## Sr2PtSn6 (space group P-3m1), (0001) surface, 18.0 Å film
HSE06 hybrid DFT results
remark: doubtful: the cells may differ in a second way, such as a distortion that only some of them made, so their differences needn't come from the stated change
electron work function: 4.55 eV

## CrCoP (space group Pnma), Te substituting for P, 1 in 8
PBEsol+DMFT results
long-time d-shell moment in the paramagnet (maximum over sites): 1.851 μB
largest instantaneous d-shell moment m_inst: 2.624 μB

## Bi₂SbGaTe₆, 2D slab
DFT (PBEsol) results
electron affinity: 4.95 eV

## Ta₂S₃ (space group No. 182), niobium-on-tantalum substitution (Nb_Ta) (site 1 of 3), substituted fraction x = 1/24
HSE06 hybrid DFT results
DOS near EF (about ±0.4 eV): 0.400 states/eV per atom